compound  case  theory  zero-point correction to the activation barrier (from an intermediate) [eV]  zero-point correction to the transition-state energy (relative to the separated reactants) [eV]  zero-point correction to the adsorption energy before reaction [eV]  zero-point correction to the reaction energy (from the separated reactants to the separated products) [eV]
α-quartz SiO2(10-10) with 7.6 vicinal silanols per nm²  reaction O-H* + SiH3(NiPr2) → O-SiH3* + HNiPr2 (first ligand exchange), 1.31 nm² cell  r2SCAN+rVV10  -0.01  -0.08  0.00  0.04